Computed values

Compound, Space group, Functional, Formation energy [eV/atom]
FeCrCl₄, "P2₁2₁2, no. 18", r2SCAN+U+rVV10, -1.26